Simulation summary

Compound, Space group, System, Method, Remark, Result
AlGa5As2Sb4, Pm, "neutral v_Sb defect (site 3 of 4), 24-site supercell", r2SCAN, -, computed occupied-unoccupied gap 0.000 eV
AlBN2, P-4m2, -, vdW-DF3-opt2, -, computed energy band gap 2.6 eV
Cu2BaSi, Pmmn, "(010) surface plane, 13.1-Å-thick slab", HSEsol+SOC, -, work function 2.9 eV
A15 PdV3, Pm-3n, "Pt_V defect, 1 of 24 replaced", WC, -, DOS within ~0.4 eV of E_F 1.265 states/eV per atom
Fe2Mn2ScLuC4, C2, -, PBEsol, -, volume per atom 11 Å^3/atom
Au3Ag, Cmmm, "neutral Au vacancy (next to 4 Ag and 8 Au), 32-atom cell, Au-rich", r2SCAN+SOC, doubtful: it includes the strain energy of another functional's geometry, defect formation energy 0.7 eV
TiZrTe3, P2_1/m, "(010) surface plane, 9.5-Å-thick slab", vdW-DF3-opt2, -, work function 4.7 eV
Y7Co2Te2, Imm2, -, MACE-MPA-0 (machine-learned potential), -, volume per atom 26 Å^3/atom